Calculated properties

Formula & Space group & Case & Theory & Remark & Work function [eV] \\
\hline
CaMn2NP & - & slab model of the (100) surface, thickness: approx. 7 Å, indexing: ordered cell, substitution: Fe for outermost Mn & DFT (PBEsol) & - & 3.86 \\
Rh2Si & Pnma & (100) surface, 10.7 Å film & DFT (PBEsol) & - & 4.56 \\
(10-10)-oriented AlTiSiN surface & P63mc & 12.3 Å slab & hybrid DFT (HSE06) & doubtful: this k-mesh is coarse for a metal & 3.64 \\
Sc3Pt4In & R-3m & (10-10) surface, 5.3 Å film & HSE12s & - & 3.68 \\
(110)-oriented NbW2Mo surface & F-43m & 6.7 Å slab & DFT (PBEsol) & - & 4.78 \\
(100)-oriented MgRh2Zn2 surface & P4/mbm & 13.8 Å slab & MS-PBEl & - & 4.19 \\
TaVMo & - & slab model of the (100) surface, film thickness ~8 Å, plane indexed on the ordered lattice & rMS-RPBEl & - & 3.71 \\
(100)-oriented DyCu2Si2 surface & I4/mmm & 5.9 Å slab & DFT (PBEsol) & - & 4.17 \\